DFT results

* calcium silver silicide Ca3Ag2Si4 in C2/m: r2SCAN interband ε2 (3 eV) 13, interband ε2 (5 eV) 6.5
* Au7GaGe2 in Cmmm: r2SCAN interband ε2 (0.5 eV) 52, interband ε2 (0.75 eV) 37, interband ε2 (1 eV) 43, interband ε2 (1.25 eV) 26, interband ε2 (1.5 eV) 32, interband ε2 (2 eV) 23